An O atom (bonded to 2 In and 1 Ga; to 3 In and 1 Ga without the defect; 2.78 Å from the defect) at an O vacancy with one H 2.5 Å away (charge -1; as H on metal; the missing O was bonded to 3 In and 1 Zn; the metals nearest to the vacant site are In at 1.6 Å, In at 1.8 Å, Zn at 2.7 Å, In at 2.7 Å and In at 3.3 Å) in amorphous indium gallium zinc oxide with an atomic ratio of In:Ga:Zn = 5:1:3 was studied in r²SCAN (remark: such values missed their lab check; a learned potential made the glass; metals trap two of the electrons, and in HSE06 such forms are almost never as stable as charge +1), where its NQCC C_Q for ¹⁷O equals 4.95 MHz and its electric field gradient asymmetry parameter equals 0.57. The band of the Al-Cl stretch of Cl bonded to Al and Mo (mixed with the Mo-Cl stretch of Cl bonded to Mo; one mode per cell) at the reacting site after the step MoO2Cl2 → MoO2Cl* + Cl* on uncovered (111) face of aluminum (1.1 nm² cell) was studied in r²SCAN+rVV10 (remark: such values missed their lab check in r2SCAN+rVV10; the product may have lower forms), where its harmonic vibrational frequency equals 364 cm⁻¹. Within HSE06 on r²SCAN+rVV10 geometries, Si-Ti co-doped m-HfO$_2$ (P21/c), 6.25 cat% Si and 6.25 cat% Ti (stress-free, one quasi-random Hf28Si2Ti2O64 cell) (remark: not checked against measurements; a more distorted form of the stress-free monoclinic phase is lower) is found to have a calculated band gap (counting any defect levels) of 4.70 eV. the prereaction complex for gas-phase formation of Mo(OH)$_4$ and HCl from Mo(OH)$_3$Cl and H$_2$O by protonolysis (triplet) was studied in PW6B95-D3(BJ)//ωB97X-D3(BJ) (remark: not checked against measurements), where its relative enthalpy ΔH at 298 K (isolated reactants taken as zero) equals -50.8 kJ mol⁻¹.